At the HSE06 level, CsCuTiSe3 [P2_1/m] shows a calculated bandgap of 0.84 eV.